DFT results

## Ti,C-codoped wurtzite Al0.67Sc0.33N with 2.08% of the cation sites occupied by Ti and 2.08% of the anion sites by C, stress-free, one quasi-random Al31Sc16TiCN47 cell, single domain
PBEsol results
remark: the same calculation in r2SCAN+rVV10 missed its lab check
piezoelectric charge constant d33: 33.5 pm/V
piezoelectric charge constant d31: -11.8 pm/V
piezoelectric charge constant d15: -2.3 pm/V
d33,f (clamped film, along c): 15.84 pm/V

## polar orthorhombic ZrO2 whose cation sites are 12.5% Al and 6.25% Ti, with 3.12% of the O sites vacant to compensate, stress-free, one quasi-random Zr26Al4Ti2O62 cell, single domain, axis 1 the long one and 3 along the polarization as counted from fluorite
r²SCAN results
remark: not checked against measurements; uncertain, as one strain is very soft
piezoelectric charge constant d33: -4.7 pm/V
piezoelectric charge constant d31: -5.9 pm/V
piezoelectric charge constant d32: -0.8 pm/V
piezoelectric charge constant d15: -8.8 pm/V
piezoelectric charge constant d24: 5.1 pm/V